According to GGA-PBEsol, tetragonal Al<sub>3</sub>Ir<sub>2</sub>Mn (space group P4/mmm) (-1.2% biaxial strain in the (110) plane) has a DOS within ~0.2 eV of E<sub>F</sub> of 0.440 states/eV per atom, a spin polarization ratio near the Fermi energy of -72.14 %, a largest on-site spin moment of 1.525 Bohr magnetons, an E<sub>strain</sub> of 4.996 meV/atom and a mean in-plane stress (negative in compression) of -5.061 GPa.
According to HSE, tetragonal Ni<sub>2</sub>HfSi<sub>2</sub> (space group I4/mmm) (+0.5% uniaxial strain along [110]) has a DOS within ~0.2 eV of E<sub>F</sub> of 0.319 states/eV per atom.